DFT results

- amorphous Si3N4 surface with 4.3 NH2 nm⁻² and 4.3 NH nm⁻², reaction Ru(acac)2(CO)2 → Ru(acac)2(CO)* + CO (Ru(acac)2(CO)2 = bis(acetylacetonato)dicarbonylruthenium), 2.33 nm² cell: rev-vdW-DF2//r2SCAN+rVV10 (remark: not checked against measurements; its edge-sharing tetrahedra may be unusually reactive; one patch of a glass that a learned potential made; the slab has a lower form) energy change of reaction from isolated reactants to adsorbed products 0.01 eV, reaction energy to the fully separated products, referenced to the separated reactants 0.23 eV, desorption energy of the gaseous by-product 0.22 eV
- OH-terminated amorphous HfO2 (6.7 OH nm⁻²), reaction O-H* + CoCp2 → O-Co(C5H5)* + CpH (CoCp2 = bis(cyclopentadienyl)cobalt), 1.19 nm² cell: HSE06-D3(BJ)//r2SCAN+rVV10 (remark: not checked against measurements; one patch of a glass that a learned potential made) energy change of reaction from isolated reactants to adsorbed products -0.42 eV
- bare W(110), reaction MoCl5 → MoCl5* (between the inhibitors) at a full inhibitor layer of CF3C2H4SH (bound by CF3C2H4SH → C3H4SF3* + ½ H2; 6.1 per nm²), less one molecule per cell,, 1.48 nm² cell: optB88-vdW//r2SCAN+rVV10 (remark: not checked against measurements; the inhibitors move aside, over an unknown barrier; the reference layer relaxed to a lower form) energy change of reaction from isolated reactants to adsorbed products -2.55 eV
- clean Ru(0001), reaction [C6H5O]* + Hf(NMe2)4 → NMe2* + [C6H5O]Hf(NMe2)3* (Hf(NMe2)4 = tetrakis(dimethylamido)hafnium) at a full inhibitor layer of phenol (bound by phenol → C6H5O* + ½ H2; 2.5 per nm²), 1.57 nm² cell: optB88-vdW//r2SCAN+rVV10 (remark: not checked against measurements) energy change of reaction from isolated reactants to adsorbed products -0.80 eV